{"formula": "GeReSe4", "sg": "P3m1, #156", "case": "P = 0.5 GPa", "xc": "rev-vdW-DF2", "net magnetic moment [μB per atom]": 0.12}
{"formula": "CuAlCr4S8", "sg": "F-43m, #216", "case": "-0.5% isotropic strain within the (111) plane", "xc": "PBE", "net magnetic moment [μB per atom]": 0.86}
{"formula": "Bi2RuAlO6", "sg": "R3, #146", "case": "lattice fixed to that of Bi2RuFeO6", "xc": "PBEsol", "net magnetic moment [μB per atom]": 0.10}
{"formula": "SbTiO3", "sg": "P4mm", "xc": "PBEsol", "net magnetic moment [μB per atom]": 0.15}
{"formula": "Na2OsCl3Br3", "sg": "Fmm2", "xc": "PBEsol", "net magnetic moment [μB per atom]": 0.22}
{"formula": "FeCo2Ni", "sg": "P4/mmm, #123", "xc": "PBEsol", "net magnetic moment [μB per atom]": 1.60}
{"formula": "PtReSe4", "sg": "P3m1, #156", "case": "P = 1.5 GPa", "xc": "MS2", "net magnetic moment [μB per atom]": 0.16}
{"formula": "EuAg3Au2", "sg": "Cmmm, #65", "xc": "PBEsol", "net magnetic moment [μB per atom]": 1.18}
{"formula": "MnCoNi4Al4", "sg": "P4mm", "case": "+1% biaxial strain in the (001) plane", "xc": "LDA", "net magnetic moment [μB per atom]": 0.43}
{"formula": "MnFe2Pd3Ni6", "sg": "Pmm2, #25", "case": "+2.4% isotropic strain within the (001) plane", "xc": "vdW-DF-C09", "net magnetic moment [μB per atom]": 1.19}
{"formula": "RePtNiGa", "sg": "F-43m, #216", "case": "lattice fixed to that of MnPtNiGa", "xc": "r2SCAN", "net magnetic moment [μB per atom]": 0.41}
{"formula": "HfMnGe", "sg": "P-62m, #189", "case": "+0.75% [0001] uniaxial strain", "xc": "PBEsol", "remark": "doubtful", "net magnetic moment [μB per atom]": 0.68}